Computed values

Formula; Space group; Method; Enthalpy of formation [eV atom⁻¹]
ZrPtNi4; #216; HSE06; -0.4
BaCuBiTe3; #11; PBEsol; -0.7
ScZrRuRh; #216; mBEEF; -0.9
Au3Ag2In; P-6m2; WC; 0.0
BaAlSn; P-6m2; PBEsol; -0.5
ordered MoSSe0.5Te0.5; #156; rVV10; -0.4
Fe2NiPb; F-43m; PBEsol; 0.3
Sr2Ca2Pb2P2BiSb; #8; r2SCAN; -0.8
LuAl; #221; PBEsol; -0.4
Sr4Sb3AsH4; #8; PBEsol; -0.6
Y2ScGaN4; Pmmm; r2SCAN; -1.4
BaSrAuZn; R3m; LDA; -0.4
Hf3Te2SeH3I3; #8; r2SCAN+D3(BJ); -1.0
ZnInGaS3Te; #1; PET-OMAD-S+D3(BJ) (machine-learned potential); -0.6
YZnGa; #186; LDA; -0.7
InSb3N2As2; #156; r2SCAN-L; 0.4
Hf3SeS; Cmcm; r2SCAN; -1.2
LiYSTe; #156; MACE-MPA-0 (machine-learned potential); -1.6
ordered CsPbBr0.5Cl2.5; #8; PET-OMat-S (machine-learned potential); -1.7
SrLaAgSe3; Cmcm; BEEF-vdW; -1.6
TiRuPdGa; #119; HSE06; -0.8
KAg2CuO2; #139; SevenNet-l3i5 (machine-learned potential); -0.4
BaTiP2S8; P-3; PET-OMat-S+D3(BJ) (machine-learned potential); -0.9
ScZr3; #187; HSE06; 0.0